- Ru(0001) under a methylated silica monolayer that faces it with 4 metal-bound oxygens per Si8O12 cell, a model of a low-k dielectric: RPA (remark: not checked against measurements; an idealized interface; sensitive to the k-points) energy gained as the hydroxylated monolayer bonds to the metal and releases H2 (positive if favorable) 0.384 J/m²